DFT results

When ZnBe3Te4 (102) in No. 121 (slab: large) is calculated with the study of adsorption in HSE06+D4 (starting from r2SCAN+rVV10's structures), the CO adsorption energy (HSE06+D4) is -0.90 eV.

When the (101) surface of Ag2HgSnTe4 in I-4 is calculated with the study of adsorption in HSE06+D4 (starting from r2SCAN+rVV10's structures), the CO adsorption energy (HSE06+D4) is -0.33 eV.

When Zr3PtC (011) in No. 63 is calculated with the study of adsorption in HSE06+D4 (starting from r2SCAN's structures), the CO adsorption energy (HSE06+D4) is -3.12 eV.

When Ca2TiPt7P3 (001) in No. 119 is calculated with the study of adsorption in HSE06+D4 (starting from r2SCAN's structures), the CO adsorption energy (HSE06+D4) is -1.22 eV.

We ran the study of adsorption in HSE06+D4 (starting from r2SCAN's structures) on Sc3MoN4 (10-1) in No. 13 and found that its CO adsorption energy (HSE06+D4) is -1.18 eV.

We ran the study of adsorption in HSE06+D4 (starting from r2SCAN+rVV10's structures) on the (010) surface of Ag2MgGeS4 in Pc (slab: large) and found that its CO adsorption energy (HSE06+D4) is -0.53 eV.

We ran the study of adsorption in HSE06+D4 (starting from r2SCAN's structures) on MgSnP2 (110) in No. 122 and found that its CO adsorption energy (HSE06+D4) is -0.74 eV.

We ran the study of adsorption in HSE06+D4 (starting from r2SCAN+rVV10's structures) on Li2MnZr6Cl15 (100) in No. 139 and found that its CO adsorption energy (HSE06+D4) is -0.43 eV.

When gamma-molybdenum monocarbide (10-10) is calculated with the study of adsorption in HSE06+D4 (starting from r2SCAN's structures), the CO adsorption energy (HSE06+D4) is -2.67 eV.

When In2SiS (110) in No. 122 is calculated with the study of adsorption in HSE06+D4 (starting from r2SCAN's structures), the CO adsorption energy (HSE06+D4) is -0.68 eV.

We ran the study of adsorption in HSE06+D4 (starting from r2SCAN's structures) on ScGa7N8 (001) in No. 8 and found that its CO adsorption energy (HSE06+D4) is -1.35 eV.

When SbAsSe3 (001) in No. 62 is calculated with the study of adsorption in HSE06+D4 (starting from r2SCAN+rVV10's structures), the CO adsorption energy (HSE06+D4) is -0.20 eV.

When Ba4SbAsO (110) in No. 107 is calculated with the study of adsorption in HSE06+D4 (starting from r2SCAN+rVV10's structures), the CO adsorption energy (HSE06+D4) is -1.22 eV.

When Bi2TeBr (0001) in No. 166 is calculated with the study of adsorption in HSE06+D4 (starting from r2SCAN+rVV10's structures), the CO adsorption energy (HSE06+D4) is -0.06 eV.

We ran the study of adsorption in HSE06+D4 (starting from r2SCAN+rVV10's structures) on Zr3TeCl7 (11-20) in No. 156 and found that its CO adsorption energy (HSE06+D4) is -0.90 eV.

We ran the study of adsorption in HSE06+D4 (starting from r2SCAN's structures) on CdZn3S4 (100) in No. 215 and found that its CO adsorption energy (HSE06+D4) is -0.28 eV.

When Ag2C3S3 (111) in No. 2 is calculated with the study of adsorption in HSE06+D4 (starting from r2SCAN's structures), the CO adsorption energy (HSE06+D4) is -0.55 eV.

When Cu2BeGeTe4 (100) in No. 82 is calculated with the study of adsorption in HSE06+D4 (starting from r2SCAN's structures), the CO adsorption energy (HSE06+D4) is -1.00 eV.

When Ag2ZnSnTeS3 (010) in No. 8 is calculated with the study of adsorption in HSE06+D4 (starting from r2SCAN+rVV10's structures), the CO adsorption energy (HSE06+D4) is -0.52 eV.

We ran the study of adsorption in HSE06+D4 (starting from r2SCAN's structures) on chalcopyrite-type zinc silicon diphosphide (110) and found that its CO adsorption energy (HSE06+D4) is -0.46 eV.

We ran the study of adsorption in HSE06+D4 (starting from r2SCAN's structures) on Hf3SiC2 (0001) in No. 194 and found that its CO adsorption energy (HSE06+D4) is -3.272 eV.

We ran the study of adsorption in HSE06+D4 (starting from r2SCAN's structures) on Na2Sm2Ti3O10 (001) in No. 139 and found that its CO adsorption energy (HSE06+D4) is -0.22 eV.

We ran the study of adsorption in HSE06+D4 (starting from r2SCAN's structures) on YCu2Te3 (20-1) in No. 12 and found that its CO adsorption energy (HSE06+D4) is -0.57 eV.

When RbZnAuS2 (010) in No. 67 is calculated with the study of adsorption in HSE06+D4 (starting from r2SCAN+rVV10's structures), the CO adsorption energy (HSE06+D4) is -0.29 eV.

We ran the study of adsorption in HSE06+D4 (starting from r2SCAN's structures) on Y6Pd2C (011) in No. 14 and found that its CO adsorption energy (HSE06+D4) is -2.84 eV.

We ran the study of adsorption in HSE06+D4 (starting from r2SCAN's structures) on Ni2Te3O8 (111) in No. 15 and found that its CO adsorption energy (HSE06+D4) is 0.04 eV, its H2O adsorption energy (HSE06+D4) is -0.79 eV and its HSE06-D4 relative adsorption energy ΔΔE_ads(CO − H2O) is 0.83 eV.

We ran the study of adsorption in HSE06+D4 (starting from r2SCAN's structures) on Gd3AlO (100) in No. 221 and found that its CO adsorption energy (HSE06+D4) is -3.53 eV.

We ran the study of adsorption in HSE06+D4 (starting from r2SCAN+rVV10's structures) on Bi2Sb2Te3Se3 (11-20) in No. 160 and found that its CO adsorption energy (HSE06+D4) is -0.16 eV.

We ran the study of adsorption in HSE06+D4 (starting from r2SCAN+rVV10's structures) on Ag2CdGeTe2Se2 (101) in No. 5 (slab: large) and found that its CO adsorption energy (HSE06+D4) is -0.27 eV.

We ran the study of adsorption in HSE06+D4 (starting from r2SCAN's structures) on the (010) surface of Cd2SnGeN4 in Pmn21 and found that its CO adsorption energy (HSE06+D4) is -0.73 eV.

We ran the study of adsorption in HSE06+D4 (starting from r2SCAN's structures) on a (001) slab of K2UO4 (potassium monouranate) in No. 139 (slab: large) and found that its CO adsorption energy (HSE06+D4) is -0.18 eV.

We ran the study of adsorption in HSE06+D4 (starting from r2SCAN's structures) on Ag2CdSnTe4 (001) in No. 121 and found that its CO adsorption energy (HSE06+D4) is -0.16 eV.